Compound, Space group, Case, Method, Remark, Result
LaY3Hf3, Amm2, -, HSE06 hybrid DFT, -, D(E) averaged from about 0.4 eV below to about 0.4 eV above EF 1.092 states/eV per atom; ΔH_mix relative to Y4Hf3 (I4/mmm) and La4Hf3 (I4/mmm) 9.340 meV per atom
BeCN2, I-42d, "(110) surface, 13.6 Å thick", HSEsol, -, ionization potential 7.42 eV
NbHfLaN3, P21/m, -, r2SCAN meta-GGA, -, D(E) averaged from about 0.4 eV below to about 0.4 eV above EF 0.312 states/eV per atom
Al2CuNi2Pt, P4mm, "(110) surface, 6.2 Å thick", WC, doubtful: it includes the strain energy of another functional's geometry, surface energy per unit area 1.87 J m-2